Computed values

Calculations on monoclinic Cr1 P1 S2 Se2 in C2/m with r²SCAN+rVV10 yield a formation energy of -0.51 eV per atom.
With r²SCAN+rVV10, we obtain for tetragonal At2 Cl2 Cs2 Pb1 in I4/mmm a formation energy of -1.59 eV per atom.
Calculations on orthorhombic As1 Eu1 Li1 in Pnma with DFT (r2SCAN) yield a states at the Fermi level of 0.13 per eV per atom.
With DFT (r2SCAN), we obtain for cubic Cu1 Zn1 Zr6 in Pm-3 a bulk modulus of 102 GPa.
Calculations on the 119Sn Mössbauer spectrum of BaIn2Sn9 in R-3m with DFT (r2SCAN) yield a mean isomer shift against CaSnO3 or SnO2 of 2.68 mm/s.
With hybrid DFT (HSE06), we obtain for triclinic C4H18N2O9P2 in P-1 a calculated band gap of 7.42 eV.
With DFT (r2SCAN), we obtain for tetragonal Au1 Ga1 Mg4 in P4/mmm a reflectance (450 nm) of 60 %, a reflectance (550 nm) of 56 %, a reflectance (633 nm) of 73 % and a reflectance (650 nm) of 74 %.
With r²SCAN+U, we obtain for trigonal Cr1 Ni1 O6 Pt1 in P-31c a states at Fermi level with spin-orbit coupling of 0.36 per eV per atom.
Calculations on orthorhombic Ag1 Al14 Zn1 in Amm2 with DFT (r2SCAN) yield a nearest neighbours (Al–Al) of 2.80 Å, a nearest neighbours (Zn–Al) of 2.80 Å and a nearest neighbours (Ag–Al) of 2.81 Å.
Calculations on CsCeTa2O7 in P4/mmm with r²SCAN+U yield an electrons per atom (filled shells, Ta 5d) of 2.4, a band centre from the valence band top (filled shells, Ta 5d) of -5.20 eV, an electrons per atom (filled shells, O 2p) of 4.9 and a band centre from the valence band top (filled shells, O 2p) of -3.82 eV.
With DFT (r2SCAN), we obtain for monoclinic F8 Fr2 Zn3 in C2/m an energy above hull of 36 meV/atom, a density of 5.60 g/cm³ and a formation energy with spin-orbit coupling of -2.675 eV/atom.
Calculations on cubic Bi1 Gd1 Pt1 in F-43m with r²SCAN+rVV10 yield a states at Fermi level with spin-orbit coupling of 0.015 per eV per atom.
Calculations on monoclinic Ag1 Cd1 Ga1 Te3 in Cm with r²SCAN+rVV10 yield an electrons per atom (filled shells, Ga 4p) of 1.9, an electrons per atom (filled shells, Te 5s) of 1.8, a band centre from the valence band top (filled shells, Te 5s) of -11.54 eV, an electrons per atom (filled shells, Te 5p) of 4.6 and a band centre from the valence band top (filled shells, Te 5p) of -2.85 eV.
Calculations on Cs3As in P63cm with r²SCAN+rVV10 yield an electron density of states mass of 0.25 m_e, an effective density of conduction states at 300 K of 3.2e+18 per cm³, a distance to the next conduction band of 0.64 eV, a hole mass of 3.5 m_e, a hole density of states mass of 9.3 m_e and an effective density of valence states at 300 K of 7.2e+20 per cm³.
With r²SCAN+U, we obtain for rhombohedral Fe1 O24 P6 Sb3 in R3 a nearest neighbours (P–O) of 1.48 Å, a nearest neighbours (Sb–O) of 1.96 Å and a nearest neighbours (Fe–O) of 1.97 Å.
With DFT (r2SCAN), we obtain for monoclinic Pd5 Pt2 Ti5 in C2/m a volume of 15.4 Å³ per atom.